Simulation summary

Sc2O3 (scandium oxide) [C2/m, no. 12], substitutional F on the O site (4-fold site), 1 in 18 by DFT-LDA (remark: doubtful) -> net spin magnetisation per cell 0.000 μB, largest atomic spin magnetic moment 0.000 μB
Li2AgAl3O6 [C2/m, no. 12], neutral Li antisite on the Al site (site 1 of 2), 36-atom cell by SCAN (remark: doubtful) -> net spin magnetisation per cell 2 μB
InGa3Se3S [P3m1, no. 156], substitutional Hg on the In site, 1 in 4 by DFT-LDA (remark: doubtful) -> net spin magnetisation per cell 0.001 μB, largest atomic spin magnetic moment 0.000 μB
SrTiGeO5 [P2_1/c, no. 14], neutral Sr vacancy defect, 32-atom cell by DFT (r2SCAN) (remark: doubtful) -> net spin magnetisation per cell 0.000 μB
TlPbPS4 [Pnma, no. 62], substitutional Sn on the P site, 1 in 4 by DFT (PBEsol) (remark: doubtful) -> net spin magnetisation per cell 0.334 μB, largest atomic spin magnetic moment 0.072 μB
cassiterite (tin dioxide), neutral Sn vacancy defect, 24-atom cell by DFT (PBEsol) (remark: doubtful: the moment doesn't fit the electron count, so bands are partly filled on this k-mesh) -> net spin magnetisation per cell 2.68 μB, largest atomic spin magnetic moment 0.386 μB
SnWS3Se [P3m1, no. 156], substitutional Br on the Se site, 1 in 4 by r2SCAN+D3(BJ) (remark: doubtful) -> net spin magnetisation per cell 0.127 μB, largest atomic spin magnetic moment 0.040 μB
GeHf2O6 [C222, no. 21], substitutional N on the O site (next to 2 Hf), 16.7% N by AM05 -> net spin magnetisation per cell 1 μB, largest atomic spin magnetic moment 0.604 μB
MgCd3HgTe5 [Imm2, no. 44], neutral Cd vacancy defect (site 2 of 3), 30-atom cell by DFT (PBE) (remark: doubtful: the moment doesn't fit the electron count, so bands are partly filled on this k-mesh) -> net spin magnetisation per cell 1.153 μB, largest atomic spin magnetic moment 0.101 μB
CsH2PO4 [P21/m], neutral Cs vacancy, 32-atom cell by PBE+D3(BJ) -> net spin magnetisation per cell 1 μB, largest atomic spin magnetic moment 0.071 μB
wurtzite aluminum phosphide, substitutional Si on the P site, 1 in 18 by DFT (PBE) (remark: doubtful) -> net spin magnetisation per cell 0.500 μB, largest atomic spin magnetic moment 0.209 μB
In3GaTe2Se2 [P3m1, no. 156], substitutional Pb on the In site (next to 1 In and 3 Te), 1 in 12 by hybrid DFT (HSE06) (remark: doubtful) -> net spin magnetisation per cell 0.495 μB, largest atomic spin magnetic moment 0.095 μB